When the Mo solute atom at the (100) surface of Cu (copper) (space group Fm-3m, No. 225) (Mo embedded in the topmost layer midway between steps, replacing one Cu, Mo–Mo spacing 7.6 Å parallel to the steps, which run along [011] between 11.4 Å terraces on non-reconstructed vicinal (9 -1 1)) is calculated with PBEsol, the height above the unrelaxed terrace is 0.12 Å and the shortest Mo-Cu distance is 2.57 Å.